formula  symmetry  system  theory  result
GaCo3Mg2  R-3m  -  PBEsol+DMFT  largest paramagnetic-state d-shell local moment at long times 0.662 μ_B; instantaneous d-shell moment (maximum over sites) 1.483 μ_B
CrCaO3  -  slab cut parallel to the (001) plane, approximately 8 Å thick, with S on the outermost O sites  PBEsol+DMFT  largest paramagnetic-state d-shell local moment at long times 2.817 μ_B; instantaneous d-shell moment (maximum over sites) 2.994 μ_B
NbW  P4/nmm  -  PBEsol+DMFT  largest paramagnetic-state d-shell local moment at long times 0.066 μ_B; instantaneous d-shell moment (maximum over sites) 1.719 μ_B; effective mass enhancement 1.050
Au6Pd3Mn2  C2/m  -  PBEsol+DMFT  largest paramagnetic-state d-shell local moment at long times 3.973 μ_B; instantaneous d-shell moment (maximum over sites) 4.055 μ_B